DFT (LDA) gives lead at the magnesium position in tetragonal CaMg$_{2}$Pd$_{9}$ intermetallic [P4/mmm] (substitution level 1/4) an electronic DOS in a window of about ±0.4 eV centered on the Fermi energy of 0.819 states/eV per atom.

r²SCAN+rVV10 gives tungsten at the cobalt position (12-fold site) in hexagonal Co$_{2}$Al$_{5}$ intermetallic [P6$_{3}$/mmc] (substitution level 1/8) an electronic DOS in a window of about ±0.4 eV centered on the Fermi energy of 0.358 states/eV per atom.